DFT results

We ran LAK on r2SCAN geometries on an O atom (bonded to 2 In and 1 Ga; 3.64 Å from the defect) at interstitial H (charge +1; as a hydroxyl; nearest metals In at 2.5 Å, Ga at 2.6 Å, In at 2.6 Å, Ga at 2.8 Å and In at 2.8 Å) in amorphous In-Ga mixed oxide with a molar In-to-Ga ratio of 2:1 (remark: such values missed their lab check; a learned potential made the glass) and found that its ¹⁷O quadrupole coupling constant (C_Q) is 4.93 MHz.
We ran harmonic transition-state theory on optB88-vdW//rev-vdW-DF2 on the dissociation of adsorbed CH3CH2I into adsorbed CH2CH2I and H on CH2CHCH2-precovered Ir(111) (2.9 CH2CHCH2 per nm²) (supercell area of 1.03 nm²) (remark: the same calculation in rev-vdW-DF2 missed its lab check on clean surfaces' barriers; the layer rearranges into a higher form than its reference, and a lower one may exist; further bonds break past the saddle) and found that its log10(k_f/s⁻¹) at 200 °C is 9.4, its log10(k_f/s⁻¹) at 300 °C is 10.0, its log10(k_f/s⁻¹) at 400 °C is 10.5 and its log10(k_rev/s⁻¹) at 300 °C, per site at unit coverages is 12.3.
When palladium substituting for magnesium in B1 MgO (charge +1, spin 1/2, about D4h symmetry, nucleus: Mg with 6 O at 2.07 to 2.20 Å, 4.24 Å from the atom with the most spin, mean of 4 alike) is calculated with r2SCAN on HSE06 geometries (remark: the isotropic part lacks core polarization), the isotropic HFCC of magnesium-25 is -0.64 MHz and the b(²⁵Mg) = (A∥ − a)/2 is -0.11 MHz.
We ran HSE06 hybrid DFT on Si on Al's site next to Zn on Al's site in wurtzite AlN in P63mc (in its lowest form at each charge) (remark: not checked against measurements) and found that its algebraically smallest eigenvalue of P_ij, the elastic dipole tensor, in the 0 charge state (positive if the crystal expands) is -0.7 eV, its P_2 (q = 0), elastic dipole tensor eigenvalue with P_1 ≤ P_2 ≤ P_3 (positive for expansion) is 0.6 eV and its maximum eigenvalue of the elastic dipole tensor P_ij for q = 0 (positive = expansive) is 0.9 eV.
We ran r2SCAN+rVV10//rev-vdW-DF2 on HCOOH(ads) → HCO(ads) + OH(ads) on F-covered Rh(111), initial F coverage 9.9 atoms nm⁻² (supercell area of 1.01 nm²) (remark: the same calculation in rev-vdW-DF2 missed its lab check on clean surfaces' barriers; the layer rearranges into a higher form than its reference, and a lower one may exist; the slab's lower magnetic state isn't used) and found that its activation barrier relative to the adsorbed reactant is 1.93 eV, its reverse activation energy relative to the separately adsorbed products is 0.98 eV and its transition-state energy relative to the gas-phase reactant is 0.26 eV.
We ran r2SCAN on HSE06 geometries on gold substituting for silicon in zincblende Si0.5Ge0.5 (an ordered alloy, charge 0, spin 1/2, about Cs symmetry, nucleus: Si with 4 Ge at 2.40 to 2.42 Å, 4.5 Å from the atom with the most spin, mean of 2 alike) (remark: not the lowest state that a search found; the ground state is unsure; sensitive to the k-mesh; the isotropic part lacks core polarization) and found that its ²⁹Si isotropic hf coupling (A_xx + A_yy + A_zz)/3 is -12.7 MHz and its ²⁹Si dipolar hyperfine coupling T (A∥ = a_iso + 2T) is -2.13 MHz.
When a Hf atom (bonded to 6 O at 2.02 to 2.39 Å and 1 N at 2.10 Å; bonded to the added N; 1.3 Å into the monoclinic HfO2 from the interface) at an O vacancy with added N (charge -1; 0.3 Å into the monoclinic HfO2 from the interface) in a stack of HfO2 (monoclinic, (001) orientation) on SiO2 (amorphous) is calculated with PBEsol ΔSCF on HSE06 geometries (remark: atoms' shifts narrowly missed their lab check; one small model of the interface; the frozen core made Hf's shifts 21% too large in test molecules), the Hf 4f CLS vs. the average BE in the defect-free m-HfO2 interior is -0.53 eV, the Hf 4f ΔBE, initial-state part (ref. mean line inside defect-free m-HfO2) is -0.58 eV and the Hf 4f ΔBE, final-state part (ref. mean line inside defect-free m-HfO2) is 0.05 eV.
We ran RPBE on r2SCAN geometries on cadmium in an interstitial position in Ti2AlN in P63/mmc (remark: not checked against measurements; it pushes an atom of Al off its site) and found that its heat of solution of Cd from bulk cadmium is 3.05 eV.